Computed values

DFT (r2SCAN) predicts that Pt₂MgBa₃O₉ in No. 164 has a shear modulus of 74.6 GPa, a Young's modulus of 191 GPa, a Poisson ratio of 0.28, a density of 8.09 g/cm³, a hydrostatic bulk modulus of 143 GPa and a universal anisotropy index of 0.13.